{"formula": "rhombohedral AlInPAs", "sg": "R3m, #160", "case": "(0001) plane strained biaxially by +2%, remaining dimensions unchanged", "xc": "HSE06@PBE", "calculated bandgap energy [eV]": 1.33}
{"formula": "trigonal MgCaTe2", "sg": "P3m1, #156", "case": "(0001) plane strained biaxially by +3.6%, remaining dimensions unchanged", "xc": "GW (G0W0@PBE)", "calculated bandgap energy [eV]": 3.21}
{"formula": "trigonal YLaO3", "sg": "P-3m1, #164", "case": "(0001) plane strained biaxially by +3.6%, remaining dimensions unchanged", "xc": "HSE06@PBE", "calculated bandgap energy [eV]": 5.55}
{"formula": "trigonal K3Sb2Cl9", "sg": "P321, #150", "case": "biaxially strained by +1.5% in the (0001) plane", "xc": "r2SCAN meta-GGA", "calculated bandgap energy [eV]": 2.74}